Nb1 Se1 in #187 / PBEsol+DMFT / theoretical energy band gap 0.00 eV